Calculated properties

stannite Cu$_{2}$ZnGeTe$_{4}$ (uniaxially strained by -1.5% along [110]) was studied in r2SCAN meta-GGA, where its unit cell dimension a equals 5.982 Å, its c equals 12.08 Å, its density equals 5.957 g/cm3, its average distance from each atom to its closest neighbor equals 2.573 Å, its smallest first-neighbour distance of germanium equals 2.638 Å and its largest Ge–ligand distance in the first coordination shell equals 2.646 Å. In the lab, unstrained Cu2ZnGeTe4 (I-42m) shows a = 5.954 Å (reported as stannite, Cu/Zn disorder likely, X-ray diffraction). In the lab, unstrained Cu2ZnGeTe4 (stannite, I-42m) shows a density of 6.067 g/cm³ (300 K, X-ray).